DFT results

Formula, Symmetry, System, Functional, Result
bixbyite In2O3, Ia-3, "Cu on In's site, S6-symmetric In site, neutral, 2 unpaired electrons", r2SCAN meta-GGA, Cu–O distance to the 6 nearest O neighbors 2.07 angstrom; k_stretch(Cu–O) for the 6 nearest O atoms 1.8 eV/Å²
MgO, Fm-3m, "interstitial Cu, charge +1", r2SCAN meta-GGA, Cu–O distance to the 4 nearest O neighbors 1.95 angstrom; Cu–Mg distance to the 4 nearest Mg neighbors 2.18 angstrom